First-principles data

When SnPbHgSe3 (space group #156) is calculated with PET-MAD-S 1.6 (machine-learned potential), the formation energy per atom is -0.4 eV atom⁻¹. When Bi4Te3S3 (space group #31) is calculated with r2SCAN+D3(BJ), the cell length a is 4.167 Å, the b is 13.01 Å, the lattice parameter c is 11.57 Å, the density is 6.961 g/cm^3, the mean NN distance is 2.758 Å and the minimum first-shell distance around Te is 2.895 Å.